Simulation summary

Ta₂W₂Mo(010) (Cm), 4.5 Å thin film / DFT-PBEsol / work function 4.65 eV
Fe₂Ni(110) (I4/mmm), 6.9 Å thin film / DFT-PBEsol / work function 4.57 eV
V3B4 (Immm), (100) surface, 5.9 Å film / DFT-PBEsol / work function 4.68 eV
white tin (tin), (110) surface, 6.3 Å thin film / DFT-PBE / work function 4.06 eV; vs lab value: Sn (I41/amd): work function 4.38 eV (clean surface in vacuum)